Formula  Symmetry  System  Method  Remark  Electron band mass [mₑ]
ordered Sc0.5In0.5N  P4/mmm  uniaxial [110] strain of -0.5%  r²SCAN  -  0.13
Se  P3_121  +1.5% biaxial strain in (0001), no Poisson relaxation  SCAN  -  0.14
ordered Sn0.25Si0.75O2  C2/m  (100) biaxial strain, ε = +0.5%  r²SCAN  -  0.39
ordered LiTa0.5Nb0.5O3  R3  under +2.25% shear between [11-20] and [0001]  LDA  -  1.05
SnSi2O6  C2  -2% uniaxial strain along [001]  GGA-PBEsol  -  0.56
InAl2N3  Immm  -  GGA-PBE  doubtful  0.34
ordered GeS0.5Te0.5  Cm  (001) biaxial strain, ε = +2%  GGA-PBE  -  0.21
InGa2P3  P3m1  (0001) biaxial strain, ε = +1%  PBEsol+D3(BJ)  -  0.09
K2AgSbS4  Fddd  -  r²SCAN  -  0.40
ScYO3  R3c  uniaxial [0001] strain of -2.25%  r²SCAN  -  1.05
ordered PbSe0.2Te0.8  R-3m  -  GGA-PBEsol  doubtful  0.12
Bi3SbSeTe5  Cm  -  r2SCAN+rVV10  doubtful: the gap is so narrow that the bands may be inverted  0.12
MnI2  C2/m  -  mBJ  doubtful  1.56
ordered Hf0.5Ti0.5O2  I4_1md  (001) biaxial strain, ε = +1.5%  LDA  -  1.14
La2ScAlO6  R-3  +1.6% biaxial strain in (0001), no Poisson relaxation  GGA-PBEsol  doubtful  2.30
Zn2Ge2AsP3  C2  at 3 GPa  SCAN  -  0.37
pyrite-type RuS2  Pa-3  -1.5% uniaxial strain along [111]  GGA-PBE  -  0.36
Pb2TiSnO6  P4mm  -  LDA  -  0.46
CaCd2ZnO4  P3m1  -  GGA-PBE  -  0.19
ordered Ga0.25Al0.75N  Pm  (010) biaxial strain, ε = +2%  GGA-PBEsol  -  0.26
Mg3In2O5F2  I4/mmm  -  r²SCAN  -  0.42
In2GeSiO7  Cm  -  r²SCAN  -  0.32
K3BiCl6  Fm-3m  -  LDA  doubtful  0.63
K3TaO8  I-42m  (001) biaxial strain, ε = +1.5%  WC  -  1.49